| formula | symmetry | case | functional | remark | result |
|---|---|---|---|---|---|
| AgAl3 | Pmmm | - | HISS | doubtful | mean Fermi velocity 12.35 10⁵ m/s |
| SrBa3 | Cmmm, No. 65 | - | MS1 | doubtful | mean Fermi velocity 2.663 10⁵ m/s |
| MgSrBa2 | P4/mmm, No. 123 | on the lattice of Ba2SrZn | r2SCAN+D3(BJ) | doubtful | mean Fermi velocity 2.508 10⁵ m/s |
| Al2VZr | P4/mmm, No. 123 | - | r2SCAN+SOC | doubtful | mean Fermi velocity 3.901 10⁵ m/s |
| CuSe | Pmmn, No. 59 | on the lattice of CuTe | HSE06+D3(BJ) | doubtful | mean Fermi velocity 5.691 10⁵ m/s |
| vulcanite CuTe | Pmmn | - | r2SCAN+D3(BJ) | - | mean Fermi velocity 7.609 10⁵ m/s |
| PdNiAuIn | Pmmm | -1% biaxial strain in the (001) plane | rev-vdW-DF2 | doubtful | mean Fermi velocity 4.091 10⁵ m/s |
| PdNiSc2 | P4/mmm, No. 123 | - | optB88-vdW | - | mean Fermi velocity 5.410 10⁵ m/s |
| GaHf2Ti | P4/mmm, No. 123 | - | vdW-DF-cx | doubtful | mean Fermi velocity 2.641 10⁵ m/s |
| AlMn2Ge | I4mm, No. 107 | -1% uniaxial strain along [110] | PBEsol | - | mean Fermi velocity 2.067 10⁵ m/s; energy relative to the unstrained cell 1.049 meV/atom; uniaxial stress, positive in tension -2.567 GPa |
| InZnAgMn | P4mm, No. 99 | -2.25% uniaxial strain along [110], other dimensions held | LDA | - | mean Fermi velocity 4.684 10⁵ m/s; largest spin moment on one atom 3.502 μB |
| PbSnIn2 | I-4m2, No. 119 | +1% uniaxial strain along [010] | r²SCAN | doubtful | mean Fermi velocity 10.04 10⁵ m/s |